Simulation summary

compound, symmetry, system, method, remark, top zone-centre optical mode [cm-1]
cesium potassium indium chloride (CsK2InCl6), R3, +2% biaxial (0001) strain at constant perpendicular cell length, DFT-PBEsol, without LO-TO splitting, 254
Y2CuAu, Fm-3m, on the lattice of Y2CuGa, PET-OMat-S (machine-learned potential), without LO-TO splitting, 154
Ti2AgGa, Fm-3m, -, PET-MAD-S 1.6 (machine-learned potential), without LO-TO splitting, 216
V4B2SnGe, P-6m2, -, PET-MAD-S 1.6 (machine-learned potential), without LO-TO splitting, 643
iron gold fluoride (FeAuF6), R-3, -, DFT (r2SCAN), without LO-TO splitting, 513
magnesium cadmium mercury selenide (Mg3Cd2HgSe6), P3m1, -, DFT-PBEsol, without LO-TO splitting, 307
Hg2Mg4S3Se3, P3m1, -, hybrid DFT (HSE06), without LO-TO splitting, 385
Cu-Al compound CuAl, P4/mmm, -, BEEF-vdW, without LO-TO splitting, 252